Zr3Sn2S5Se5 (P3m1)
functional: HSE06+D3(BJ)
formation energy: -1.2 eV per atom

La4SeS3F4 (Fmm2, #42)
functional: r²SCAN
formation energy: -3.4 eV per atom

CdZn4S2Te3 (R3m, #160)
functional: PBEsol
formation energy: -0.5 eV per atom

BaInP (P3m1, #156)
functional: PBEsol
formation energy: -0.7 eV per atom

Zr2PdAl3 (R-3m, #166)
functional: PBEsol
formation energy: -0.7 eV per atom

HfSi2GeO8 (Cmm2, #35)
functional: HSE06
remark: doubtful: it includes the strain energy of another functional's geometry
formation energy: -2.6 eV per atom

Ca2SCl2 (P-3m1, #164)
functional: rVV10
formation energy: -2.5 eV per atom

LiZrNO (Pmmn, #59)
functional: RPA@r²SCAN
remark: doubtful: it includes the strain energy of another functional's geometry
formation energy: -2.2 eV per atom

ScCu5 (F-43m)
functional: LDA
formation energy: -0.2 eV per atom

CaLaAl2Si2 (P-3m1, #164)
functional: WC
formation energy: -0.5 eV per atom

V3In (Pm-3n, #223)
functional: LDA
remark: doubtful: it includes the strain energy of another functional's geometry
formation energy: 0.2 eV per atom

Ba4ZnAu (P4/mmm)
functional: MACE-MPA-0 (machine-learned potential)
formation energy: -0.3 eV per atom

GeSiC (P-3m1, #164)
functional: HSE06
formation energy: 0.5 eV per atom

SnGe5Pb2 (Cmm2, #35)
functional: r²SCAN
formation energy: 0.2 eV per atom

VNbMoP3 (R3)
functional: r²SCAN
formation energy: -0.9 eV per atom

Al5P2AsSb2 (R3m)
functional: PBEsol
formation energy: -0.3 eV per atom

Au2ZnSiTe4 (I-4, #82)
functional: PBEsol+D3(BJ)
formation energy: 0.0 eV per atom

In4NPAs2 (I-4, #82)
functional: PBEsol+D3(BJ)
formation energy: -0.1 eV per atom

AuCd (Pnma, #62)
functional: r²SCAN
formation energy: -0.2 eV per atom
observed: AuCd (phase not stated): formation enthalpy -9.28 kcal/mol (298.15 K)

AuGaI4 (I-4, #82)
functional: PBEsol
formation energy: -0.5 eV per atom

SrRuCdH6 (R3m, #160)
functional: AM05
formation energy: -0.4 eV per atom

MgWSe4 (P2/c, #13)
functional: r²SCAN
formation energy: -0.5 eV per atom

TaRh2Al (P4/mmm)
functional: vdW-DF3-opt1
formation energy: -0.8 eV per atom

LuGa4AlP6 (P3m1)
functional: PBEsol
formation energy: -0.5 eV per atom